First-principles data

| Formula | Space group | System | Method | Ionization energy [eV] |
|---|---|---|---|---|
| monoclinic AlGaIn2S6(010) surface | C2/c, monoclinic | 7.8 Å film | r²SCAN | 6.2 |